DFT results

[HSE] SiO2 on Si0.75Ge0.25(001) strained to Si, Si atom (bonded to 3 O at 1.63 to 1.65 Å and 1 Si at 2.47 Å; 1.4 Å from the defect's centre; 5.9 Å into the amorphous SiO2 from the other interface) at an O vacancy (charge 0; 5.6 Å into the amorphous SiO2 from the interface) in a stack (remark: one small model of the interface; the alloy is an ordered stand-in): intrinsic-atomic-orbital (IAO) charge of Si (ground state) = 1.39 e
[HSE] SiO2 on (110) silicon, Si atom (bonded to 1 H at 1.70 Å and 4 Si at 2.34 to 2.52 Å; bonded to the added H; 7.0 Å into the Si from the interface) at interstitial H (charge -1; 8.4 Å into the Si from the interface) in a stack (remark: one small model of the interface): intrinsic-atomic-orbital (IAO) charge of Si (ground state) = 0.08 e
[HSE] HfO2/SiO2 on s-Si0.75Ge0.25(001) (pseudomorphic to Si), Si atom (bonded to 2 Si at 2.33 to 2.34 Å, 1 Al at 2.37 Å and 1 Ge at 2.44 Å; bonded to the added Al; 1.7 Å into the Si0.75Ge0.25 from the Si0.75Ge0.25/SiO2 interface at the channel's upper face) at a Si dangling bond (backed by one Ge, one O and one Si) with Al in place of the Si (charge 0; 0.7 Å into the Si0.75Ge0.25 from the Si0.75Ge0.25/SiO2 interface at the channel's upper face) in a stack (remark: one small model of the interface; the alloy is an ordered stand-in): intrinsic-atomic-orbital (IAO) charge of Si (ground state) = -0.25 e
[HSE] 4H-SiC with SiO2 films on its polar faces, Si atom (bonded to 1 N at 1.78 Å and 3 C at 1.91 to 1.94 Å; bonded to the added N; 1.3 Å into the 4H-SiC from the interface at the C face (000-1) of 4H-SiC) at a C dangling bond (backed by three Si) with N in place of the C (charge 0; 0.9 Å into the 4H-SiC from the interface at the C face (000-1) of 4H-SiC) in a stack (remark: one small model of the interface): intrinsic-atomic-orbital (IAO) charge of Si (ground state) = 1.15 e
[HSE] SiO2 on the polar planes of GaN, added Si atom (bonded to 3 N at 1.69 to 1.72 Å; 1.3 Å into the GaN from the interface at the Ga face (0001) of GaN) at a Ga dangling bond (backed by three N) with Si in place of the Ga (charge +2; 1.3 Å into the GaN from the interface at the Ga face (0001) of GaN) in a stack (remark: one small model of the interface): intrinsic-atomic-orbital (IAO) charge of Si (ground state) = 1.49 e